DFT results

alpha-Al2O3 (R-3c), F on O's site next to Hf on Al's site, charge -2, atom: F with 2 Al at 1.82 to 1.93 Å, 5 O at 2.16 to 2.36 Å and 1 Hf at 2.18 Å, part of the defect by r²SCAN ΔSCF (remark: such values missed their lab check, which had only other elements) -> F 1s core-level shift with respect to F_O in the +1 charge state -4.34 eV, F 1s initial-state CLS vs. F_O (q = +1) -4.14 eV, final-state component of the F 1s CLS (vs. F_O with q = +1) -0.20 eV